Calculated properties

crystal	space group	case	functional	remark	result
zinc selenide (ZnSe)	F-43m, #216	Se vacancy at the perfect screw dislocation, Burgers vector 1/2⟨110⟩, line along ⟨110⟩, lowest core structure found, one defect per 16.0 Å of line	r²SCAN	not checked against measurements	transition level above the bulk valence band (+2/0, at the core) 0.95 eV; transition level above the bulk valence band (+2/0, in the bulk) 1.04 eV
aluminum phosphide (AlP)	F-43m, #216	Si on P's site at the P core of the 30° Shockley partial, Burgers vector 1/6⟨112⟩, line along ⟨110⟩, glide plane (111), core structure: glide set, with its core atoms paired along the line, one defect per 15.5 Å of line	r²SCAN	not checked against measurements	transition level above the bulk valence band (+1/0, in the bulk) 0.05 eV; transition level above the bulk valence band (0/-1, in the bulk) 0.49 eV
Ge	Fd-3m	Ti on Ge's site at the 90° Shockley partial, Burgers vector 1/6⟨112⟩, line along ⟨110⟩, glide plane (111), core structure: glide set, with the single-period reconstruction, one defect per 16.1 Å of line	r²SCAN	not checked against measurements	transition level above the bulk valence band (0/-1, at the core) 0.16 eV
silicon carbide (SiC)	P6_3mc, #186	S on C's site at the C core of the basal 90° Shockley partial, 4H polytype, Burgers vector 1/3⟨1-100⟩, line along ⟨11-20⟩, glide plane (0001), core structure: glide set, with the single-period reconstruction, one defect per 12.3 Å of line	r²SCAN	not checked against measurements	transition level above the bulk valence band (+1/0, at the core) 1.48 eV; transition level above the bulk valence band (+2/+1, in the bulk) 2.11 eV; transition level above the bulk valence band (+1/0, in the bulk) 2.38 eV
aluminum nitride (AlN)	P6_3mc, #186	Cr on Al's site at the threading edge (a-type) dislocation, Burgers vector 1/3⟨11-20⟩, line along [0001], glide plane (1-100), core structure: 4 ring, one defect per 10.0 Å of line	HSE06 on r2SCAN geometries	not checked against measurements	transition level above the bulk valence band (0/-1, in the bulk) 3.58 eV; transition level above the bulk valence band (-1/-2, in the bulk) 5.11 eV
gallium nitride (GaN)	P6_3mc, #186	Se on N's site at the threading screw (c-type) dislocation, Burgers vector [0001], line along [0001], lowest core structure found, one defect per 10.4 Å of line	r²SCAN	not checked against measurements	transition level above the bulk valence band (+1/-1, at the core) 2.00 eV
gallium antimonide (GaSb)	F-43m, #216	interstitial Zn at the Sb core of the 90° Shockley partial, Burgers vector 1/6⟨112⟩, line along ⟨110⟩, glide plane (111), core structure: glide set, with the double-period reconstruction, one defect per 17.3 Å of line	HSE06 on r2SCAN geometries	not checked against measurements; includes the potential of a charged line, which depends on the cell; an electronic state is unsure	transition level above the bulk valence band (0/-2, at the core) 0.18 eV